DFT results

CaNi (Cmcm), (010) surface, slab: large | r2SCAN | adsorption energy of N by r2SCAN: -0.81 eV | adsorption energy of O by r2SCAN: -1.31 eV | adsorption energy of N less that of O by r2SCAN: 0.50 eV
Co8ScO4(PO4)3F4 (P1) | r2SCAN+U | formation energy: -2.0 eV per atom
ScTaN2(10-10) slab (P6_3/mmc) | r2SCAN+rVV10 | work function: 3.4 eV
CuHg2InS4 (I-4) | r2SCAN+rVV10 | formation energy: -0.4 eV per atom
chalcopyrite BeGeP2 | r2SCAN | density: 3.40 g/cm³ | energy above competing phases: -40 meV/atom | cohesive energy: 3.95 eV/atom
CaMgCu4(110) slab (F-43m) | r2SCAN | surface energy: 1.2 J/m²
Mg3GaN(100) slab (Pm-3m) | RPBE | adsorption energy of H by RPBE: -0.20 eV
CaSeO4 (I4_1/a) | r2SCAN | formation energy: -1.8 eV per atom; vs experimental value: CaSeO4 (phase not stated): formation enthalpy = -265.25 kcal/mol, or -1.9171 eV/atom (298 K)
zincblende AlAs (F-43m) | RPA on RPBE's orbitals, for r2SCAN+rVV10's lowest face | surface energy by the RPA: 0.97 J/m²
BaGa2I6 (P4_2/m) | r2SCAN+rVV10 | shear modulus: 3 GPa | Young's modulus: 8 GPa
Al (Fm-3m), (100) surface | r2SCAN | surface energy: 1.1 J/m²; vs experimental value: Al (Fm-3m): mean surface energy = 1.1 J/m² (300 K, approximate)
MgCd2S3(100) slab (Cmc2_1) | r2SCAN+rVV10 | ionization energy: 6.7 eV
chalcostibite CuSbS2 | r2SCAN+rVV10 | density: 5.04 g/cm³ | energy above competing phases: 2 meV/atom | cohesive energy: 3.58 eV/atom; vs experimental value: density = 4.95 g/cm³ (chalcostibite)
FeSn2 (I4/mcm) | r2SCAN | mean energy of a set of vacancies: 1.13 eV
UIrGe (Pnma) | r2SCAN+rVV10 | shear modulus: 58 GPa | Young's modulus: 155 GPa
Ca4Mg3 (I4/mmm) | r2SCAN | magnetic moment: 0.0 μB per atom